Computed values

Interstitial He in W (space group Pm-3n) (another low site, He next to 4 W, 1.79 Å from the nearest ideal W site) was studied in r²SCAN, where its minimum He-W distance equals 1.95 angstrom.